First-principles data

r2SCAN+rVV10 gives CsCdZnCl<sub>5</sub> (space group C2/c) a conduction-band effective mass of 0.47 m_e.
DFT-r2SCAN predicts that BLi<sub>3</sub>O<sub>8</sub>P<sub>2</sub> (space group P-1) has a conduction-band effective mass of 0.62 m_e.
DFT-r2SCAN predicts that Pm3DyO6 (space group R-3) has a conduction-band effective mass of 0.48 m_e.
r2SCAN+rVV10 gives CsRbSSe<sub>2</sub>Ti (space group C2/m) a conduction-band effective mass of 4.10 m_e.
r2SCAN+U gives BaCoO<sub>5</sub>Te (space group C2/c) a conduction-band effective mass of 0.51 m_e.
r2SCAN+rVV10 gives AlSiTe<sub>3</sub> (space group P-31m) a conduction-band effective mass of 0.42 m_e.
r2SCAN+rVV10 predicts that AgCl<sub>6</sub>SrY (space group P-31c) has a conduction-band effective mass of 3.10 m_e.
r2SCAN+rVV10 predicts that Br<sub>2</sub>Cl<sub>2</sub>OTaTl (space group C2) has a conduction-band effective mass of 0.92 m_e.
DFT-r2SCAN predicts that BaCa(OH)2Cl2 (space group P3m1) has a conduction-band effective mass of 0.45 m_e.
r2SCAN+rVV10 gives BiSe<sub>3</sub>Si (space group R-3) a conduction-band effective mass of 0.21 m_e.
r2SCAN+rVV10 gives ClF<sub>3</sub>Ge (space group P2<sub>1</sub>) a conduction-band effective mass of 0.74 m_e.
DFT-r2SCAN gives Bi<sub>2</sub>CdO<sub>6</sub> (space group P321) a conduction-band effective mass of 0.17 m_e.
r2SCAN+rVV10 gives Br<sub>6</sub>InSmSr (space group P-31c) a conduction-band effective mass of 1.40 m_e.
r2SCAN+rVV10 gives ILi (space group P6<sub>3</sub>/mmc) a conduction-band effective mass of 0.46 m_e.
r2SCAN+U predicts that Eu<sub>2</sub>NiO<sub>6</sub>Zn (space group P2<sub>1</sub>/c) has a conduction-band effective mass of 8.50 m_e.
DFT-r2SCAN gives CdCl<sub>4</sub>Li<sub>2</sub> (space group Imma) a conduction-band effective mass of 0.45 m_e.
r2SCAN+rVV10 gives C<sub>4</sub>H<sub>8</sub>ClF<sub>2</sub>NO<sub>2</sub> (space group P2<sub>1</sub>/c) a conduction-band effective mass of 5.20 m_e.
r2SCAN+U gives Ac<sub>2</sub>O<sub>6</sub>ScV (space group P2<sub>1</sub>/c) a conduction-band effective mass of 1.70 m_e.
DFT-r2SCAN gives GaMnO<sub>8</sub>Pa<sub>2</sub> (space group C2/m) a conduction-band effective mass of 2.40 m_e.
r2SCAN+rVV10 predicts that SnSb2Se5 (space group P1) has a conduction-band effective mass of 0.84 m_e.
r2SCAN+rVV10 predicts that C<sub>15</sub>H<sub>17</sub>BrO<sub>3</sub>S (space group P-1) has a conduction-band effective mass of 5.50 m_e.
r2SCAN+rVV10 gives CsHgLaS<sub>3</sub> (space group Cmcm) a conduction-band effective mass of 0.39 m_e.
r2SCAN+U predicts that Cs<sub>2</sub>F<sub>12</sub>Mo<sub>3</sub>Rb (space group R-3m) has a conduction-band effective mass of 1.50 m_e.
DFT-r2SCAN gives BeHgSe<sub>2</sub> (space group I-42d) a conduction-band effective mass of 0.16 m_e.